Computed values

## (0001)-oriented α-quartz (SiO2) with 9.7 × 10¹⁴ geminal surface hydroxyls per cm², etch step (*O)2SiF2 + PF5(g) → (*O)SiF3 + *OPF4 (PF5 breaking the Si-O back bond), in-plane cell area of 1.44 nm²
RPBE//r2SCAN+rVV10 results
remark: r2SCAN+rVV10 missed its lab check on barriers
activation barrier (from the adsorbed state): 4.31 eV
transition-state energy (relative to the separated reactants): 4.40 eV
reverse barrier: 0.67 eV
overall barrier (largest rise from any state to a later one): 4.40 eV

## Si(100)-(2×1), with one H on each dimer atom, reaction Si-H* + Ru(chd)(CO)3 → Si-Ru(CO)3(chd·H)* (Ru(chd)(CO)3 = tricarbonyl(1,3-cyclohexadiene)ruthenium), 1.18 nm² cell
rev-vdW-DF2//r2SCAN+rVV10 results
remark: r2SCAN+rVV10 missed its lab check on barriers; the saddle may be that of another motion
activation barrier (from the adsorbed state): 1.21 eV
transition-state energy (relative to the separated reactants): 0.74 eV